Computed values

formula; symmetry; system; functional; remark; result
CuAl2; I4/mcm; I trapped at a vacancy of Cu, I next to 3 Cu and 10 Al, one Al atom moved from its own site to a site of Cu; r2SCAN; -; "I Bader charge -0.76 e; QTAIM atomic basin volume of I 26.2 Å3"
O(2×2)/Ru(0001) surface with hcp-site O at 1/4 ML coverage; -; "I atom (in ITi; bonded to Ti) of reacted TiI4 (split into ITi (on O and Ru) and 3 × I (on Ru)), coverage 0.99 per nm²"; r2SCAN on r2SCAN+rVV10 geometries; other products may be lower; "ground-state q_Bader(I) -0.58 e; Q_Bader of I (final state, incl. core-hole charge) 0.04 e; increase in the adsorbate's Bader electron population with the core hole (an overestimate of the charge transfer) 0.79"
pristine α-Al2O3(0001); -; "I atom (in I3Si; bonded to Si, and to Al of the surface; one of 2 alike) of reacted SiI4 (split into I3Si (on Al and O) and I (on Al)), coverage 0.73 per nm²"; r2SCAN on r2SCAN+rVV10 geometries; other products may be lower; "ground-state q_Bader(I) -0.51 e; Q_Bader of I (final state, incl. core-hole charge) 0.07 e; increase in the adsorbate's Bader electron population with the core hole (an overestimate of the charge transfer) 0.18; peak-to-peak variation of the initial-state iodine 3d5/2 shift among like atoms 0.08 eV"
gaseous diiodosilane (SiH2I2); -; "I atom (bonded to Si; one of 2 alike), isolated molecule"; r2SCAN on r2SCAN+rVV10 geometries; -; "ground-state q_Bader(I) -0.56 e; Q_Bader of I (final state, incl. core-hole charge) 0.14 e"